DFT results

Crystal & Space group & Theory & Result \\
\hline
Na₂UBr₆ & No. 164 & r2SCAN+U & electron effective mass for density of states calculations 12 m_0; effective conduction band density of states (300 K) 1e+21 per cm³; energy difference from the first conduction band to the next with the same spin 0.02 eV; ΔE from CBM to opposite-spin CBM 1.04 eV; hole effective mass m$_{h}$* 21 m_0; hole DOS mass m$_{dh}$ 10 m_0 \\
CoCr$_{2}$Se$_{3}$S & Cm, no. 8 & DFT (r2SCAN) & electron effective mass for density of states calculations 10 m_0; effective conduction band density of states (300 K) 8.1e+20 per cm³; energy difference from the first conduction band to the next with the same spin 0.36 eV; hole effective mass m$_{h}$* 0.90 m_0; hole DOS mass m$_{dh}$ 1.7 m_0; effective density of states in the valence band at 300 K 5.4e+19 per cm³ \\
RbLaCdCl$_{6}$ & P$\bar{3}$1c, no. 163 & r2SCAN+rVV10 & electron effective mass for density of states calculations 1.6 m_0; effective conduction band density of states (300 K) 4.9e+19 per cm³; energy separation to the next conduction band 0.00 eV; hole effective mass m$_{h}$* 19 m_0; hole DOS mass m$_{dh}$ 19 m_0; effective density of states in the valence band at 300 K 2.1e+21 per cm³ \\
C$_{12}$H$_{32}$Se$_{2}$Si$_{4}$ & P$\bar{1}$, no. 2 & r2SCAN+rVV10 & electron effective mass for density of states calculations 1.5 m_0; effective conduction band density of states (300 K) 4.5e+19 per cm³; energy separation to the next conduction band 0.32 eV; hole effective mass m$_{h}$* 6.9 m_0; hole DOS mass m$_{dh}$ 9.6 m_0; effective density of states in the valence band at 300 K 7.4e+20 per cm³ \\
C$_{15}$H$_{12}$BrClN$_{2}$O$_{3}$ & Cc, no. 9 & r2SCAN+rVV10 & electron effective mass for density of states calculations 3.7 m_0; effective conduction band density of states (300 K) 1.8e+20 per cm³; energy separation to the next conduction band 0.00 eV; hole effective mass m$_{h}$* 25 m_0; hole DOS mass m$_{dh}$ 17 m_0; effective density of states in the valence band at 300 K 1.8e+21 per cm³ \\
KNaTaCl$_{6}$ & P$\bar{3}$1c, no. 163 & r2SCAN+rVV10 & electron effective mass for density of states calculations 3.4 m_0; effective conduction band density of states (300 K) 1.5e+20 per cm³; energy difference from the first conduction band to the next with the same spin 0.00 eV; ΔE from CBM to opposite-spin CBM 0.41 eV; hole effective mass m$_{h}$* 5.9 m_0; hole DOS mass m$_{dh}$ 3.3 m_0 \\
ZnCrSiO$_{5}$ & P$\bar{1}$, no. 2 & r2SCAN+U & electron effective mass for density of states calculations 1.8 m_0; effective conduction band density of states (300 K) 6.2e+19 per cm³; energy difference from the first conduction band to the next with the same spin 1.22 eV; ΔE from CBM to opposite-spin CBM 1.92 eV; hole effective mass m$_{h}$* 2.3 m_0; hole DOS mass m$_{dh}$ 2.9 m_0 \\
LiPaCl$_{5}$ & C2/c, no. 15 & r2SCAN+rVV10 & electron effective mass for density of states calculations 25 m_0; effective conduction band density of states (300 K) 3.2e+21 per cm³; energy difference from the first conduction band to the next with the same spin 0.13 eV; hole DOS mass m$_{dh}$ 32 m_0; effective density of states in the valence band at 300 K 4.6e+21 per cm³; ΔE to next VB (same spin) 2.86 eV \\